First-principles data

crystal  functional  static dielectric constant κ  experimental value
antifluorite dilithium oxide  r2SCAN+D4  6.9  static permittivity = 6 (at 7-15 GHz, before irradiation, microwave cavity perturbation)
wurtzite magnesium telluride  AM05  7.9  static permittivity = 6.1 (β, wurtzite)